First-principles data

## FeSi-type ruthenium monosilicide, nickel-for-ruthenium substitution (Ni_Ru), 1-in-32 replacement
DFT-PBEsol results
calculated highest occupied to lowest unoccupied eigenvalue gap: 0.000 eV

## Ta2Nb4AsP5 [Imm2]
HSEsol results
calculated highest occupied to lowest unoccupied eigenvalue gap: 0.000 eV

## Al1 In2 P2 Sb1 [P3m1, no. 156], tin-for-indium substitution (Sn_In) (site 3 of 4), 1-in-12 replacement
PBE+D3(BJ) results
calculated highest occupied to lowest unoccupied eigenvalue gap: 0.000 eV

## Bi1 Sb3 Te6 [Cm, no. 8]
HSE03 results
calculated highest occupied to lowest unoccupied eigenvalue gap: 0.134 eV

## Sc3AlN4 [C2/m], Ti substituting for Sc (site 1 of 2), 16.7% Ti
DFT-PBEsol results
calculated highest occupied to lowest unoccupied eigenvalue gap: 0.000 eV

## Al1 As2 In2 Sb1 [P3m1, no. 156], silicon-for-aluminum substitution (Si_Al), 1-in-4 replacement
PBE+D3 results
calculated highest occupied to lowest unoccupied eigenvalue gap: 0.000 eV

## As5 In6 P1 [P3m1, no. 156], antimony-for-arsenic substitution (Sb_As) (site 2 of 5), 1-in-20 replacement
DFT-PBEsol results
calculated highest occupied to lowest unoccupied eigenvalue gap: 0.000 eV

## As2 Ga3 Sb1 [P3m1, no. 156]
DFT (LDA) results
calculated highest occupied to lowest unoccupied eigenvalue gap: 0.088 eV

## Ge2 Si3 [C2/m, no. 12], boron-for-silicon substitution (B_Si) (site 2 of 3), 16.7% B doping
GFN1-xTB (tight binding) results
calculated highest occupied to lowest unoccupied eigenvalue gap: 0.000 eV

## Al4 As3 B2 Sb3 [P3m1, no. 156], tellurium-for-antimony substitution (Te_Sb) (next to 4 Al), 1-in-9 replacement
DFT-PBE results
calculated highest occupied to lowest unoccupied eigenvalue gap: 0.000 eV

## S4 Ti1 Zr1 [P-3m1, no. 164], bromine-for-sulfur substitution (Br_S) (next to 3 Zr), 1-in-16 replacement
PBE+D3(BJ) results
calculated highest occupied to lowest unoccupied eigenvalue gap: 0.000 eV

## Ga4 S1 Se2 Te1 [P3m1, no. 156], bromine-for-tellurium substitution (Br_Te), 1-in-4 replacement
DFT-r2SCAN results
calculated highest occupied to lowest unoccupied eigenvalue gap: 0.000 eV

## hafnium silicon selenide [P4/nmm, no. 129], neutral selenium-site vacancy (V_Se), 24 atoms/cell
optB88-vdW results
calculated highest occupied to lowest unoccupied eigenvalue gap: 0.000 eV

## Ge1 Si3 [Cm, no. 8], neutral silicon-site vacancy (V_Si) (site 1 of 9), 36 atoms/cell
HSEsol results
remark: doubtful: the moment doesn't fit the electron count, so bands are partly filled on this k-mesh
calculated highest occupied to lowest unoccupied eigenvalue gap: 0.000 eV
net magnetic moment of the simulation cell (spin only): 0.506 Bohr magnetons
largest local magnetic moment (spin contribution): 0.121 Bohr magnetons

## Ge1 O6 Si2 [C2, no. 5], nitrogen-for-oxygen substitution (N_O) (site 3 of 3), 16.7% N doping
HSE06@PBE results
calculated highest occupied to lowest unoccupied eigenvalue gap: 2.655 eV
net magnetic moment of the simulation cell (spin only): 1 Bohr magnetons
largest local magnetic moment (spin contribution): 0.299 Bohr magnetons

## TiPtSi [Pnma], Al substituting for Si, 1 in 8
DFT-PBEsol results
calculated highest occupied to lowest unoccupied eigenvalue gap: 0.000 eV